Calculated properties

| crystal | space group | case | method | result |
|---|---|---|---|---|
| niobium(IV) pyrophosphate | P21, no. 4 | at 600 K | r²SCAN | lattice thermal conductivity (a) 1.6 W/(m K); lattice thermal conductivity (b) 1.3 W/(m K); lattice thermal conductivity (c) 1.4 W/(m K) |
| AlFeS7Tb3 | P63, no. 173 | at 300 K | r²SCAN | frequency below which heat is carried in 100 nm grains (50%) 41 cm-1; frequency below which heat is carried in 100 nm grains (90%) 176 cm-1 |